{"compound": "Ga2GeTe", "space_group": "I-42d", "method": "r²SCAN-L", "calculated VBM–CBM gap [eV]": 0.48}
{"compound": "MgZnS2", "space_group": "P3m1", "system": "+2.4% biaxial strain in the (0001) plane, other dimensions held", "method": "r²SCAN", "calculated VBM–CBM gap [eV]": 2.81}
{"compound": "PdCuAsO", "space_group": "P4/nmm", "method": "r²SCAN+SOC", "calculated VBM–CBM gap [eV]": 0.00}
{"compound": "Al3PAsSb", "space_group": "C222", "system": "-2% uniaxial strain along [010]", "method": "evGW0@r²SCAN", "calculated VBM–CBM gap [eV]": 1.59}